DFT results

With rev-vdW-DF2, we obtain for the MoF3/Mo(111) adsorption system a shortest bond from adsorbate Mo to surface Mo of 2.47 Å, a shortest bond from adsorbate F to surface Mo of 2.05 Å and a longest Mo-F bond length within the adsorbate of 2.18 Å.